Calculated properties

| compound | symmetry | functional | result |
|---|---|---|---|
| calcium silver palladium fluoride CaAgPdF₆ | C2/c | r²SCAN | cell volume per atom 15.1 A^3/atom |
| yttrium cobalt silicide YCo₆Si₆ | P6/mmm | r²SCAN | average interband dielectric loss factor ε″ over the 800–2500 nm band 28 |
| Hf-Pd-Sn compound Hf₆PdSn | Pm3̄ | r²SCAN | bulk modulus of elasticity 119 GPa |
| cesium silver scandium chloride CsAgScCl₆ | C2 | r2SCAN+rVV10 | magnetic moment on the silver atom 0.39 μ_B |
| Bi4TaO8Cl | P4/mmm | r²SCAN | average atomic basin volume of bismuth from Bader analysis 18.7 Å3; average atomic basin volume of tantalum from Bader analysis 8.6 Å3; average atomic basin volume of oxygen from Bader analysis 12.5 Å3; average atomic basin volume of chlorine from Bader analysis 28.5 Å3 |
| Ba3PaF10 | Cmcm | r²SCAN | Pa-site μ_spin magnitude (incl. SOC) 0.74 μ_B; net spin magnetisation including spin-orbit coupling 0.94 μB per formula unit |
| Mg2Rh2Ge3 | C2/m | r²SCAN | imaginary part of the dielectric constant due to interband transitions at 3 eV 13; imaginary part of the dielectric constant due to interband transitions at 5 eV 9.3 |
| BaP₂TeS₈ | R3̄ | r²SCAN | effective mass of conduction electrons within the a–b plane 0.88 m_e; effective electron mass in the c direction 2.4 m_e |
| ordered Ba₀.₅Sr₀.₅Pd₅ | Pmmm | r²SCAN | DOS at EF 0.88 per eV per atom |
| Ni-Rh-Cu compound Ni₇Rh₂Cu | P1̄ | r²SCAN | theoretical electronic band gap 0.00 eV |
| strontium aluminum phosphide Sr₃Al₂P₄ | Pnnm | HSE | theoretical electronic band gap 1.47 eV |
| ZrPdAgZn | F-43m | r²SCAN | DOS at EF 0.69 per eV per atom |
| thallium aluminum vanadium oxide TlAlV₂O₈ | C2/m | r2SCAN + spin-orbit coupling | electronic band gap at the r2SCAN+SOC level 2.51 eV |
| ordered inverse spinel MnMg₂O₄ | - | r2SCAN+U | Pugh's ratio B/G 2.08; longitudinal sound velocity vL 8.38 km s⁻¹; transverse sound velocity 4.54 km s⁻¹; Debye sound velocity vD 5.07 km s⁻¹; characteristic Debye temperature Θ 694 K; κL,min 2.1 W/m-K |
| Ag-In-Sn compound Ag₅InSn₂ | I4/mmm | r²SCAN | compression modulus 79 GPa |
| titanium gallium silicide Ti₄GaSi | P4/mcc | r²SCAN | imaginary part of the dielectric constant due to interband transitions at 3 eV 12; imaginary part of the dielectric constant due to interband transitions at 5 eV 10 |